Calculated properties

Task: estimate the DFT (PBEsol) result for adsorbed N* on the (111) facet of Al (aluminium) (Fm-3m, #225) (unreconstructed stepped (332) surface, 13.1 Å wide terraces, close-packed B steps with triangular microfacets, N adsorbed in fcc hollows at the terrace center every 8.5 Å parallel to the step, each bound to 3 terrace Al) (remark: converged only to about 0.04 eV).
Answer: ΔΦ relative to the clean surface 0.10 eV

Task: estimate the DFT (PBEsol) result for the Co impurity on the (111) surface of Cu (copper) (Fm-3m, #225) (top-layer Co_Cu substitution midway between A steps, unreconstructed (557) vicinal with 12.4 Å wide terraces, 1 Co per 7.6 Å of step) (remark: converged only to about 0.04 eV).
Answer: ΔΦ relative to the clean surface 0.06 eV

Q: What does DFT (PBEsol) give for the solute Ag on the (111) surface of Ir (Fm-3m) (unreconstructed, with the B step (close-packed, with a triangular microfacet), on the vicinal (332) surface with terraces 12.5 Å wide, one Ag per 8.1 Å of step, with Ag in place of a top-layer Ir atom at the step's foot) (remark: converged only to about 0.04 eV)?
A: The ΔΦ relative to the clean surface is 0.03 eV.

Task: estimate the DFT (PBEsol) result for the Sn impurity on the (110) surface of W (wolfram) (Im-3m, #229) (Sn adsorbed on the terrace of unreconstructed stepped (5 4 -1), with 11.6 Å terraces and step edges parallel to [1-11], one adatom every 8.2 Å along the step direction) (remark: converged only to about 0.04 eV).
Answer: ΔΦ relative to the clean surface -0.07 eV